Task: estimate the WC result for cesium bromide (10-10) [P63/mmc, no. 194] (slab thickness = 12.9 Å).
Answer: ionization potential (IP) 4.7 eV
Measurements on CsBr (Pm-3m) find an ionisation energy of 7.29 eV (photoelectric threshold).

Task: estimate the rev-vdW-DF2 result for a sheet of BiSeBr [P63mc] (3 layers) (remark: doubtful).
Answer: ionization potential (IP) 6.7 eV

Q: What does sX-LDA give for an ultrathin sheet of HfNAt [Pmmn, no. 59] (2 monolayers)?
A: The ionization potential (IP) is 5.9 eV.

Q: What does HSE06 hybrid DFT give for Ca2RbCl5 (100) [Immm, no. 71] (slab thickness = 4.2 Å)?
A: The ionization potential (IP) is 7.6 eV.

Q: What does r2SCAN meta-GGA give for alpha-thorium(IV) chloride (100) (slab thickness = 6.4 Å) (remark: doubtful: the cells may differ in a second way, such as a distortion that only some of them made, so their differences needn't come from the stated change)?
A: The ionization potential (IP) is 8.6 eV.

Task: estimate the r²SCAN+D3(BJ) result for ordered Mg0.75Zn0.25O (100) [Imm2, no. 44] (slab thickness = 3.5 Å).
Answer: ionization potential (IP) 5.3 eV

Q: What does DFT (PBEsol) give for AlCuSSe (010) [Cc, no. 9] (slab thickness = 15.3 Å)?
A: The ionization potential (IP) is 5.4 eV.

Q: What does TASK give for tellurium at the sulfur position (site 2 of 2) in a sheet of HfS2Br2 (1 in every 12 substituted)?
A: The ionization potential (IP) is 6.1 eV.